First-principles data

At the r2SCAN+rVV10 shifted to the HSE06 gap level, Ba$_{2}$AgGaS$_{4}$ in P2$_{1}$/c shows a n (E ∥ b, λ = 589 nm) of 2.40, a refractive index at 589 nm approximately along c* of 2.45 and a 589 nm refractive index along an indicatrix axis inclined at 3° to a of 2.49. According to r2SCAN+rVV10 shifted to the HSE06 gap, FrYTe$_{2}$ in R$\bar{3}$m has an ordinary refractive index at 589 nm of 2.81 and a n (E ∥ c, λ = 589 nm) of 2.70. At the r2SCAN shifted to the HSE06 gap level, beta-lanthanum pentaborate shows a n$_{a}$(589 nm) of 1.67, a n (E ∥ b, λ = 589 nm) of 1.67 and an index of refraction at 589 nm for light polarized perpendicular to the ab-plane of 1.69. At the r2SCAN+rVV10 shifted to the HSE06 gap level, ZnAmCl$_{4}$ in I4$_{1}$/a shows an ordinary refractive index at 589 nm of 2.03 and a n (E ∥ c, λ = 589 nm) of 2.00. According to r2SCAN shifted to the HSE06 gap, RbCOF3 in P21/c has a refractive index at 589 nm approximately along c* of 1.41, a n (E ∥ b, λ = 589 nm) of 1.42 and a 589 nm refractive index along an indicatrix axis inclined at 5° to a of 1.44. According to r2SCAN+rVV10 shifted to the HSE06 gap, CsIn2Br3 in Pmc21 has a n$_{a}$(589 nm) of 2.74, a n (E ∥ b, λ = 589 nm) of 2.50 and a n (E ∥ c, λ = 589 nm) of 2.41. At the r2SCAN+rVV10 shifted to the HSE06 gap level, ordered W$_{0.5}$Mo$_{0.5}$SeS in P$\bar{6}$m2 shows an ordinary refractive index at 589 nm of 5.05 and a n (E ∥ c, λ = 589 nm) of 3.22. According to r2SCAN+rVV10 shifted to the HSE06 gap, C$_{9}$H$_{12}$BIO$_{5}$ in P$\bar{1}$ has a refractive index for 589 nm light polarised at an angle of 38° to the b-axis of 1.59, a 589 nm refractive index along an indicatrix axis inclined at 29° to a of 1.82 and a principal index of refraction at λ = 589 nm with vibration direction 9° from c of 1.95. At the r2SCAN+rVV10 shifted to the HSE06 gap level, RbNbH2Cl8 in P-1 shows a refractive index for 589 nm light polarised at an angle of 51° to the b-axis of 1.93, a 589 nm refractive index along an indicatrix axis inclined at 34° to a of 1.95 and a principal index of refraction at λ = 589 nm with vibration direction 32° from c of 1.99. At the r2SCAN shifted to the HSE06 gap level, Cs3EuSb2O6 in P-3m1 shows an ordinary refractive index at 589 nm of 2.15 and a n (E ∥ c, λ = 589 nm) of 1.93. At the r2SCAN+rVV10 shifted to the HSE06 gap level, Sr$_{4}$BiPO in I4mm shows an ordinary refractive index at 589 nm of 3.22 and a n (E ∥ c, λ = 589 nm) of 3.03. According to r2SCAN shifted to the HSE06 gap, GdBe2B4O8(BO3) in Pna21 has a n$_{a}$(589 nm) of 1.62, a n (E ∥ b, λ = 589 nm) of 1.63 and a n (E ∥ c, λ = 589 nm) of 1.61.